First-principles data

Within PBEsol+DMFT, N substituting for O (site 1 of 2) in KSrNb2O6 (Cmmm) (1 in 18) is found to have a highest long-lived on-site d-electron moment in the paramagnetic (PM) phase of 0.109 Bohr magnetons and a largest instantaneous d-shell magnetic moment of 1.439 Bohr magnetons.
Within PBEsol+DMFT, orthorhombic FeNiB (Pmma, no. 51) is found to have a highest long-lived on-site d-electron moment in the paramagnetic (PM) phase of 1.618 Bohr magnetons and a largest instantaneous d-shell magnetic moment of 2.237 Bohr magnetons.
Within PBEsol+DMFT, neutral Vac_Si in cubic CoAlSi (F-43m, no. 216) (24-atom host supercell) is found to have a highest long-lived on-site d-electron moment in the paramagnetic (PM) phase of 0.128 Bohr magnetons and a largest instantaneous d-shell magnetic moment of 1.306 Bohr magnetons.
Neutral Va_Mo (site 2 of 2) in trigonal Mo2VSnS8 (P3m1, no. 156) (36-atom host supercell) was studied in PBEsol+DMFT, where its highest long-lived on-site d-electron moment in the paramagnetic (PM) phase equals 0.556 Bohr magnetons and its largest instantaneous d-shell magnetic moment equals 1.832 Bohr magnetons.
Within PBEsol+DMFT, rhombohedral LiRuO3 (R-3c, no. 167) is found to have a highest long-lived on-site d-electron moment in the paramagnetic (PM) phase of 0.777 Bohr magnetons, a largest instantaneous d-shell magnetic moment of 1.842 Bohr magnetons and a quasiparticle mass enhancement of 1.779.
Within PBEsol+DMFT, C_O in cubic Cu6InO8 (Fm-3m, no. 225) (12.5% C substitution) is found to have a highest long-lived on-site d-electron moment in the paramagnetic (PM) phase of 0.774 Bohr magnetons and a largest instantaneous d-shell magnetic moment of 0.929 Bohr magnetons.
Neutral Vac_Mn in trigonal TiMnTe4 (P-3m1, no. 164) (24-atom host supercell) was studied in PBEsol+DMFT, where its highest long-lived on-site d-electron moment in the paramagnetic (PM) phase equals 2.850 Bohr magnetons and its largest instantaneous d-shell magnetic moment equals 3.134 Bohr magnetons.
Within PBEsol+DMFT, a 2D sheet of monoclinic NbTi2Sn2S10 (C2/m, no. 12) (2L) is found to have a highest long-lived on-site d-electron moment in the paramagnetic (PM) phase of 0.155 Bohr magnetons, a largest instantaneous d-shell magnetic moment of 1.653 Bohr magnetons and a quasiparticle mass enhancement of 1.100.
Within PBEsol+DMFT, the (100) facet of tetragonal Mg3MnO4 (I4/mmm, no. 139) (4.3 Å thick film) (remark: not the ground state) is found to have a highest long-lived on-site d-electron moment in the paramagnetic (PM) phase of 4.846 Bohr magnetons and a largest instantaneous d-shell magnetic moment of 4.861 Bohr magnetons.
hexagonal CrFeAs (P-62m, no. 189) was studied in PBEsol+DMFT (remark: not the ground state), where its highest long-lived on-site d-electron moment in the paramagnetic (PM) phase equals 2.311 Bohr magnetons and its largest instantaneous d-shell magnetic moment equals 2.898 Bohr magnetons.
Sc_Al (12-fold site) in cubic Fe5Al8 (I-43m, no. 217) (1 of 16 replaced) was studied in PBEsol+DMFT, where its highest long-lived on-site d-electron moment in the paramagnetic (PM) phase equals 1.456 Bohr magnetons and its largest instantaneous d-shell magnetic moment equals 2.121 Bohr magnetons.
orthorhombic LuMnO3 was studied in PBEsol+DMFT, where its highest long-lived on-site d-electron moment in the paramagnetic (PM) phase equals 3.864 Bohr magnetons and its largest instantaneous d-shell magnetic moment equals 3.955 Bohr magnetons.